Computed values

Calculations on AlSr<sub>2</sub>SbO<sub>6</sub> in I4/m with vdW-DF-cx yield a calculated E<sub>gap</sub> of 2.32 eV.

With PBEsol+DMFT, we obtain for VYN<sub>2</sub> in R-3m a highest long-lived on-site d-electron moment in the paramagnetic (PM) phase of 0.677 μ_B, a highest instantaneous on-site magnetic moment of the d electrons of 1.841 μ_B and a QP mass enhancement of 1.796.

With Stillinger-Weber (force field), we obtain for Zn<sub>3</sub>Cd<sub>3</sub>SeTe<sub>5</sub> in P3m1 a bulk modulus B<sub>0</sub> of 51 GPa.

Calculations on ZrTiBSe in R3m with PBEsol+DMFT yield a highest long-lived on-site d-electron moment in the paramagnetic (PM) phase of 0.052 μ_B, a highest instantaneous on-site magnetic moment of the d electrons of 1.553 μ_B and a QP mass enhancement of 1.067.

With PET-MAD-S 1.6 (machine-learned potential), we obtain for ZnLiRbS<sub>2</sub> in C2/c (+3% isotropic strain within the (100) plane) a V/N of 23.0 Å³/atom.

Calculations on CuAgSi in F-43m with r2SCAN yield a near-Fermi-level density of states (DOS, window half-width ≈ 0.2 eV) of 0.366 states/eV per atom, a mean magnitude of the group velocity on the Fermi surface of 11.16 10⁵ m/s, an unscreened plasma energy averaged over polarisation directions of 8.786 eV and an orientation-averaged ρλ product of 7.306 10⁻¹⁶ Ω m².

Calculations on WSi<sub>3</sub>C<sub>4</sub> in Amm2 (-1.5% isotropic strain within the (001) plane) with r2SCAN yield a lattice parameter a of 3.023 angstrom, a cell parameter along the b axis of 6.252 angstrom, a cell parameter along the c axis of 9.249 angstrom, a D<sub>calc</sub> of 6.006 g/cm3, a mean nearest-neighbour (NN) spacing of 1.890 angstrom and a minimum distance from Si to its nearest neighbors of 1.864 angstrom.

With PBEsol, we obtain for Li<sub>4</sub>K<sub>2</sub>AsSb in Pmm2 a calculated E<sub>gap</sub> of 0.71 eV.

With PBEsol, we obtain for YScAuAg in P4mm an electron-phonon resistivity at 300 K of 32.8 micro-ohm cm.

With rVV10, we obtain for Na3Ba3AsSb2 in P-62m a CBM effective mass of 0.15 m_e.

With Stillinger-Weber (force field), we obtain for Hg<sub>2</sub>CdZnSeS<sub>2</sub>Te in Pm a speed of sound (shear waves, polycrystal) of 1.949 km s⁻¹ and a Debye temperature derived from elastic moduli of 218.4 K.

With PBEsol, we obtain for PtZnAu2 in I4/mmm a bulk modulus B<sub>0</sub> of 173 GPa.

Calculations on V6Mo3MnCr2 in Cmmm (+2.4% uniaxial strain along [010], other dimensions held) with PET-OMat-S (machine-learned potential) yield an elastic strain energy of 6.440 meV per atom and a uniaxial stress (tension positive) of 6.285 GPa.

With M06-SX, we obtain for RbAsS2 in Cc (-1% biaxial strain in the (010) plane) a calculated minimum direct energy gap of 3.090 eV.

With MACE-MPA-0+D3(BJ) (machine-learned potential), we obtain for NaK<sub>3</sub>Rb<sub>2</sub>Cs<sub>2</sub>S<sub>4</sub> in Fmm2 a V/N of 32.6 Å³/atom.

Calculations on Cd<sub>2</sub>Rh in P4/mmm with PBEsol yield a formation energy from the elements of -0.11 eV atom⁻¹.

Calculations on Fe<sub>4</sub>LaCa<sub>3</sub>C<sub>4</sub> in I4mm with PBEsol yield a formation energy from the elements of -0.21 eV atom⁻¹.

Calculations on ReSeTe in Pm with LAK (remark: doubtful: it includes the strain energy of another functional's geometry) yield a formation energy from the elements of 0.02 eV atom⁻¹.

Calculations on PtNb<sub>2</sub> in I4/mcm (P = 12 GPa) with r2SCAN (remark: without LO-TO splitting) yield a maximum zone-center phonon frequency (no LO-TO splitting) of 288 1/cm.

Calculations on Lu<sub>3</sub>As<sub>2</sub>Bi in P-3m1 with MACE-MPA-0 (machine-learned potential) yield a V/N of 25.1 Å³/atom.

With MS-PBEl, we obtain for BiBaAsB<sub>2</sub>O<sub>7</sub> in R3 a formation energy from the elements of -2.02 eV atom⁻¹.

With HSE06, we obtain for hexagonal GaInO<sub>3</sub> (+1.5% [0001]/[11-20] shear strain) a calculated minimum direct energy gap of 3.514 eV. As measured, unstrained GaInO3 (β-Ga2O3 type, C2/m) has a band gap of 3.3 eV (approximate).

With PBEsol+SOC, we obtain for ZrCr2Mn in F-43m (on the lattice of TiCr2Mn) a near-Fermi-level density of states (DOS, window half-width ≈ 0.2 eV) of 0.631 states/eV per atom and a max. atomic spin moment m<sub>s</sub> of 0.000 μ_B.

With r2SCAN, we obtain for Zn<sub>2</sub>Ir<sub>4</sub>TiHf in P4/mmm a V/N of 14.7 Å³/atom.